Compound & Space group & Theory & Result \\
\hline
ZnIr$_3$Fe$_2$ & P4/mmm & DFT-r2SCAN & saturation magnetic polarisation J$_s$ 1.31 T; spin polarization P at the Fermi energy -14 % \\
K2NpSbSe4 & P2/m & r²SCAN+rVV10 & saturation magnetic polarisation J$_s$ 0.20 T \\
Ag2Cu(SeO3)2 & C2/m & r²SCAN+U+rVV10 & saturation magnetic polarisation J$_s$ 0.072 T \\
C$_{10}$H$_6$Br$_2$Cl$_2$CuI$_2$N$_2$ & C2/c & r²SCAN+rVV10 & saturation magnetic polarisation J$_s$ 0.029 T \\
K3TlPu2Se6 & C2/m & r²SCAN+rVV10 & saturation magnetic polarisation J$_s$ 0.26 T \\
UCe$_3$Li$_4$Se$_8$ & R-3m & DFT-r2SCAN & saturation magnetic polarisation J$_s$ 0.17 T \\
Nb2CrMn & P4/mmm & DFT-r2SCAN & saturation magnetic polarisation J$_s$ 0.14 T; spin polarization P at the Fermi energy -41 % \\
YTaFe4 & F-43m & DFT-r2SCAN & saturation magnetic polarisation J$_s$ 0.96 T; spin polarization P at the Fermi energy 6 % \\